formula; symmetry; method; DOS within ~0.2 eV of EF [states/eV per atom]
TaNb2C3; P-6m2; DFT-LDA; 0.842